Simulation summary

r2SCAN+rVV10//rev-vdW-DF2 gives SiI<sub>2</sub>OC(CH<sub>3</sub>)(CHC(CH<sub>3</sub>)(O))(ads) → SiIOC(CH<sub>3</sub>)(CHC(CH<sub>3</sub>)(O))(ads) + I(ads) on CoSi<sub>2</sub>(110) (Co/Si-terminated) (remark: the same calculation in rev-vdW-DF2 missed its lab check) a forward barrier E<sub>a</sub>,fwd, referenced to the adsorbed reactant of 0.09 eV.
HSE06 on r2SCAN geometries gives an In atom (bonded to 7 O at 2.08 to 2.38 Å) in a-In-Ga-O (cation ratio In:Ga = 2:1) (quenched, defect-free, sample ID 8) (remark: such values missed their lab check, which had only other elements; a learned potential made the glass) a ¹¹⁵In C_Q of -266 MHz.
DFT (r2SCAN) predicts that O_i in the interface region of Al<sub>2</sub>O<sub>3</sub> on As-terminated In<sub>0.5</sub>Ga<sub>0.5</sub>As(001) (0.2 Å into the In0.5Ga0.5As from interface 1, the upper As-terminated (001) face of In0.5Ga0.5As against Al2O3, bonded to 1 Al + 1 As at charge +2, bonded to 1 Al + 1 As at charge 0) (remark: one site in one model; shallow levels aren't counted; includes a wider rearrangement of the stack) has an equilibrium defect charge state across the full band gap of In<sub>0.5</sub>Ga<sub>0.5</sub>As of 0.00 e.
hybrid DFT (HSE06) gives interstitial O near the interface of SiO2 on Si0.5Ge0.5(001) strained to Si (0.9 Å into the Si0.5Ge0.5 from interface 2, bonded to 1 Ge + 1 Si at charge 0, bonded to 2 Si at charge -2, Fermi level at the VBM of Si0.5Ge0.5, against O2 molecules) (remark: one site in one model; its rebonding leaves an atom further out short of a bond; its depth differs with its charge; not checked against measurements) a formation energy (q = -1) of -1.53 eV and a formation energy (q = -2) of -0.69 eV.
hybrid DFT (HSE06) predicts that vanadium incorporated on the silicon sublattice neighboring a fluorine interstitial defect in 4H-SiC (minimum-energy configuration at every charge state) (remark: not checked against measurements) has a (0/−) thermodynamic transition level above the valence band edge of 1.36 eV, a dε(0/-1)/dP, referenced to the VBM of 12 meV/GPa and a shift per unit pressure of the (0/-1) trap depth measured from the conduction band edge, E<sub>C</sub> − E<sub>T</sub> of -10 meV/GPa.
PBE0-D3(BJ)//ωB97X-D3(BJ) predicts that the complex of MoH<sub>2</sub>(O)<sub>2</sub> with SiH<sub>3</sub>Cl formed when MoH(O)<sub>2</sub>Cl and SiH<sub>4</sub> exchange ligands in the gas phase (calculated as a singlet) (remark: not checked against measurements) has a relative enthalpy ΔH at 298 K (isolated reactants taken as zero) of 27.8 kJ/mol.
PBE0-D3(BJ)/SMD//B3LYP-D4 gives aqueous-phase scission of the aluminum–antimony bond in AlCl2(H2O)-SbH2 (a molecular model for AlSb) by the OH⁻ ion (1 M etchant, +3 explicit H2O, hydrolytic cleavage) (remark: this method missed its lab check; the change with temperature is unreliable; the metal has fewer neighbors than in many solids, so may react far more easily than its film; the metal may hold too few waters; ωB97M-V's barriers on metals are below measured ones) a base-10 logarithm of the per-bond Eyring rate in s⁻¹ at 80 °C and an etchant concentration of 1 mol L⁻¹ of 8.7.
r2SCAN on r2SCAN+rVV10 geometries predicts that reacted SnCl4 (split into ClSn (on Ir) and 3 × Cl (on Ir)) on Ir(111), with a quarter layer of O in fcc hollows (2×2) (coverage 0.98 per nm²) (remark: other products may be lower) has a surface work function in the presence of the adsorbate of 6.15 eV.
hybrid DFT (HSE06) gives S on O's site in HfZrO4 (Pc) (on the O site with 2 Hf + 2 Zr neighbours at a mean 2.19 Å, net spin 0 μB at charge +4 and 1 μB at charge +3, in a metastable form at charge +3) (remark: it has rearranged away from the named sites; one charge is never the lowest (negative U); the carrier changes its orbital on the way; one vibration describes it poorly; the host also self-traps holes; such barriers missed their lab check, and real ones can be far lower) a classical hole-capture energy barrier from the crossing of the configuration-coordinate curves, initial charge +3 of 0.00 eV and an activation barrier for capture of a hole at charge +3, Marcus model of 0.02 eV.
harmonic transition-state theory on rev-vdW-DF2 predicts that the reaction SiH3N(CH3)2* → SiH2N(CH3)2* + H* on Si-terminated tetragonal MoSi2(112) precovered with 16.9 Si per nm² (1.24 nm² cell) (remark: this method missed its lab check on clean surfaces' barriers; the layer has a lower arrangement that the search missed; the surface itself rearranges; the layer rearranges into a lower form than its reference; may be too fast, as any rise to the separated fragments isn't counted) has a log10 of the reactive sticking coefficient at 300 °C of -4.1.
RPBE gives Ga at the bcc Mo Σ5 (310)[001] symmetric tilt GB (areal solute density 1/0.78 nm⁻²) (remark: only its sign in r2SCAN was checked against measurements) a Rice-Wang embrittlement energy per solute atom, signed negative for embrittlers and positive for cohesion enhancers, solute at its lowest-energy site on either fracture surface of -1.39 eV.
r2SCAN+rVV10 predicts that the reaction In-O + HCl → In-Cl + H-O of one molecule with one In-O bond in In<sub>2</sub>O<sub>3</sub> in the amorphous state (representative In–O bond of 2.27 Å, attacked In 5-coordinated by O, leaving O bonded to 4 In at 89°, 92° and 115° to the bond, product state) (remark: a learned potential made the glass; other bonds change too; the molecule falls apart with no barrier) has a distance of the departing oxygen atom from the attacked indium atom of 3.83 Å, an In(attacked)–Cl(molecule) distance of 2.70 Å, a separation between the incoming molecule's Cl and the transferred H of 3.64 Å and a distance between the leaving-group oxygen and the transferring hydrogen of 0.99 Å.